Simulation summary

1. Sn$_4$SiGe$_3$ (R3m): MS0 calculated energy gap 0.00 eV
2. NiYScSiO6 (R3): r2SCAN meta-GGA formation energy from the elements -2.99 eV per atom
3. Ti2SiSb3 (P-4m2): SevenNet-l3i5 (machine-learned potential) bulk modulus K 90 GPa
4. cesium peroxide (Cmce), +2.25% uniaxial strain parallel to [010]: DFT (PBEsol) ΔE vs. the undeformed cell 1.192 meV/atom, stress along the uniaxial loading direction (positive for tension) 0.660 GPa
5. Zr$_2$Mg (I4/mmm): HSE06 hybrid DFT lowest zone-center optical phonon frequency (negative if imaginary) 145.9 cm-1
6. PdNi$_2$Ge$_4$ (R$\bar{3}$m): DFT (PBEsol) density of states N(E) averaged over approximately E$_F$ ± 0.2 eV 0.341 states/eV per atom, Voigt–Reuss–Hill shear modulus 52.76 GPa, isotropic Young's modulus in the Voigt–Reuss–Hill (VRH) scheme 140.4 GPa, elastic stiffness coefficient c$_{11}$ 193.9 GPa, elastic stiffness coefficient c$_{12}$ 124.3 GPa, elastic stiffness coefficient c$_{13}$ 86.47 GPa
7. NiPtTe$_{10}$ (C2/m): DFT (PBEsol) bulk modulus K 44 GPa
8. CaLaCu (Cmcm): MACE-MPA-0 (machine-learned potential) formation energy from the elements -0.11 eV per atom
9. Ba$_3$Lu$_2$O$_7$ (I4/mmm), +2% (110) biaxial strain, out-of-plane dimension fixed: r2SCAN+D3(BJ)-ATM density of states N(E) averaged over approximately E$_F$ ± 0.4 eV 0.964 states/eV per atom, ΔE vs. the undeformed cell 10.08 meV/atom, average of the two in-plane principal stresses (tension taken as positive) 4.355 GPa
10. Ba2HfTiRh2As4 (C222): r2SCAN meta-GGA density ρ 7.292 g/cc, avg. NN distance r$_{NN}$ 2.720 Å, a-axis lattice constant 5.741 Å, length of lattice vector b 13.91 Å, cell length c 5.741 Å, As-site bond length averaged over the 4 nearest neighbours 2.572 Å
11. PbB$_2$GeO$_6$ (R$\bar{3}$): r2SCAN meta-GGA calculated energy gap 4.50 eV
12. CrW3Sb8 (P422): PBEsol+SOC (remark: not the ground state; doubtful: it includes the strain energy of another functional's geometry) ΔH$_{mix}$ relative to CrSb$_2$ (I4/mcm) and WSb$_2$ (I4/mcm) -12.54 meV/atom
13. FeC$_2$N$_2$Se$_2$ (C2/m): r2SCAN+rVV10 (remark: not the ground state) frequency of the highest optical mode at Γ in the computed cell 2150 cm-1, largest local spin magnetic moment μ$_{spin}$ 3.366 μ_B
14. HfZr$_2$S$_3$Se$_3$ (P3m1): rVV10 Voigt–Reuss–Hill shear modulus 23.37 GPa, isotropic Young's modulus in the Voigt–Reuss–Hill (VRH) scheme 57.98 GPa, elastic stiffness coefficient c$_{11}$ 119.9 GPa, elastic stiffness coefficient c$_{12}$ 26.04 GPa, elastic stiffness coefficient c$_{13}$ 11.39 GPa
15. Ag$_2$ZnSiS$_2$Se$_2$ (Fmm2): HSE06 hybrid DFT calculated energy gap 1.60 eV
16. SrNa$_2$SiSSe$_3$ (Cm): r2SCAN meta-GGA formation energy from the elements -1.39 eV per atom